Formula, Space group, Method, Remark, Result
InAcSe₂, "P2₁/m, no. 11", DFT (PBEsol), -, direction-averaged hole mass m_h (harmonic mean) 1.570 m0; Voigt–Reuss–Hill shear modulus 30.01 GPa; Young's modulus (Voigt–Reuss–Hill average) 76.17 GPa; Voigt-Reuss-Hill Poisson ratio ν_VRH 0.269; polycrystalline longitudinal sound velocity 3.562 km s⁻¹
ZnHgBe₂S₄, "P3m1, no. 156", PBEsol+D3(BJ), -, direction-averaged hole mass m_h (harmonic mean) 0.499 m0
Sr2Sb2O5, C2/m, r2SCAN meta-GGA, doubtful, direction-averaged hole mass m_h (harmonic mean) 0.923 m0
Bi₂BaO₄, "R3̄m, no. 166", rVV10, -, direction-averaged hole mass m_h (harmonic mean) 1.106 m0
Ga₂AlAu₃O₆, "C2/m, no. 12", DFT-LDA, doubtful: the gap is so narrow that the bands may be inverted, direction-averaged hole mass m_h (harmonic mean) 0.368 m0
Mg₃Ba₃AsP₂H₃, "R3, no. 146", BLYP, -, direction-averaged hole mass m_h (harmonic mean) 0.729 m0
Pd₄Zr₃Sb₄, "I4̄2m, no. 121", DFT (PBEsol), -, direction-averaged hole mass m_h (harmonic mean) 0.599 m0; Voigt–Reuss–Hill shear modulus 46.16 GPa; Young's modulus (Voigt–Reuss–Hill average) 122.1 GPa; c11 165.2 GPa; c12 91.30 GPa
ScLaNa₂Te₄, "P2/m, no. 10", r2SCAN+rVV10, -, direction-averaged hole mass m_h (harmonic mean) 0.408 m0